{"formula": "MgBaF4", "sg": "No. 63", "expt.": "MgBaF4 (orthorhombic, Cmc21): shear modulus = 33.18 GPa (293 K, Hill average of single-crystal constants, ultrasonic pulse)", "xc": "r2SCAN+rVV10", "modulus of elasticity in shear [GPa]": 36, "Young's modulus [GPa]": 91}
{"formula": "half-Heusler PtScSb", "xc": "r2SCAN", "modulus of elasticity in shear [GPa]": 60, "Young's modulus [GPa]": 156}
{"formula": "delafossite-type NbCuN2", "xc": "r2SCAN", "modulus of elasticity in shear [GPa]": 62, "Young's modulus [GPa]": 170}
{"formula": "GaNdSb2", "sg": "No. 122", "xc": "r2SCAN+rVV10", "modulus of elasticity in shear [GPa]": 38, "Young's modulus [GPa]": 96}
{"formula": "thulium aluminum garnet (Al5Tm3O12)", "xc": "r2SCAN", "modulus of elasticity in shear [GPa]": 118, "Young's modulus [GPa]": 295}
{"formula": "Li2Si", "sg": "R-3m", "expt.": "Li2Si (phase not stated): Young's modulus = 68 GPa (approximate, read from a plot, nanoindentation)", "xc": "r2SCAN+rVV10", "modulus of elasticity in shear [GPa]": 27, "Young's modulus [GPa]": 65}
{"formula": "Al3Co2", "sg": "No. 164", "xc": "r2SCAN", "modulus of elasticity in shear [GPa]": 89, "Young's modulus [GPa]": 217}
{"formula": "FeTa4Ge", "sg": "No. 124", "xc": "r2SCAN", "modulus of elasticity in shear [GPa]": 119, "Young's modulus [GPa]": 301}
{"formula": "La4YSi2B8", "sg": "P4/mbm", "xc": "r2SCAN", "modulus of elasticity in shear [GPa]": 87, "Young's modulus [GPa]": 205}
{"formula": "NbGa15Bi8P8", "sg": "C2", "xc": "r2SCAN+rVV10", "modulus of elasticity in shear [GPa]": 35, "Young's modulus [GPa]": 89}
{"formula": "K3PdHg2", "sg": "Pnma", "xc": "r2SCAN", "modulus of elasticity in shear [GPa]": 7, "Young's modulus [GPa]": 17}
{"formula": "Hg5Lu", "sg": "No. 65", "xc": "r2SCAN", "modulus of elasticity in shear [GPa]": 10, "Young's modulus [GPa]": 29}
{"formula": "In2Mg6Sr", "sg": "No. 123", "xc": "r2SCAN", "modulus of elasticity in shear [GPa]": 22, "Young's modulus [GPa]": 55}
{"formula": "delafossite FeCuO2", "sg": "No. 166", "xc": "r2SCAN+U", "modulus of elasticity in shear [GPa]": 50, "Young's modulus [GPa]": 135}
{"formula": "Ga2CuZr", "sg": "No. 123", "xc": "r2SCAN", "modulus of elasticity in shear [GPa]": 72, "Young's modulus [GPa]": 180}
{"formula": "Sc5Sb4Te", "sg": "No. 87", "xc": "r2SCAN+rVV10", "modulus of elasticity in shear [GPa]": 44, "Young's modulus [GPa]": 110}
{"formula": "VMgLiO4", "sg": "No. 63", "xc": "r2SCAN+rVV10", "modulus of elasticity in shear [GPa]": 62, "Young's modulus [GPa]": 156}
{"formula": "Ag2HgGeTeSe3", "sg": "Cm", "xc": "r2SCAN+rVV10", "modulus of elasticity in shear [GPa]": 13, "Young's modulus [GPa]": 34}
{"formula": "ZrCl2", "sg": "No. 194", "xc": "r2SCAN+rVV10", "modulus of elasticity in shear [GPa]": 24, "Young's modulus [GPa]": 60}
{"formula": "MoLa3O6", "sg": "No. 148", "xc": "r2SCAN+U", "modulus of elasticity in shear [GPa]": 39, "Young's modulus [GPa]": 105}
{"formula": "CrB-type CaSi", "xc": "r2SCAN", "modulus of elasticity in shear [GPa]": 42, "Young's modulus [GPa]": 101}
{"formula": "Ti8N5", "sg": "R-3m", "xc": "r2SCAN", "modulus of elasticity in shear [GPa]": 98, "Young's modulus [GPa]": 256}
{"formula": "Nb8LuGd7O32", "sg": "No. 5", "xc": "r2SCAN", "modulus of elasticity in shear [GPa]": 60, "Young's modulus [GPa]": 158}
{"formula": "PdNi2Hf2", "sg": "No. 127", "xc": "r2SCAN", "modulus of elasticity in shear [GPa]": 64, "Young's modulus [GPa]": 171}
{"formula": "CaHfN2", "sg": "R-3m", "xc": "r2SCAN", "modulus of elasticity in shear [GPa]": 141, "Young's modulus [GPa]": 337}
{"formula": "ordered Ba0.2Sr0.8O", "sg": "No. 12", "xc": "r2SCAN+U", "modulus of elasticity in shear [GPa]": 53, "Young's modulus [GPa]": 133}
{"formula": "Nb2TaO6", "sg": "No. 136", "xc": "r2SCAN", "modulus of elasticity in shear [GPa]": 106, "Young's modulus [GPa]": 277}
{"formula": "VIr16Ca7O48", "sg": "No. 1", "xc": "r2SCAN", "modulus of elasticity in shear [GPa]": 46, "Young's modulus [GPa]": 122}
{"formula": "cubic AlCs3F6", "sg": "No. 225", "xc": "r2SCAN+rVV10", "modulus of elasticity in shear [GPa]": 15, "Young's modulus [GPa]": 39}
{"formula": "V5Li3O8", "sg": "No. 166", "xc": "r2SCAN", "modulus of elasticity in shear [GPa]": 88, "Young's modulus [GPa]": 222}
{"formula": "GaInAg2Se4", "sg": "No. 82", "xc": "r2SCAN", "modulus of elasticity in shear [GPa]": 15, "Young's modulus [GPa]": 42}
{"formula": "ScPd2Ga", "sg": "Fm-3m", "xc": "r2SCAN", "modulus of elasticity in shear [GPa]": 36, "Young's modulus [GPa]": 101}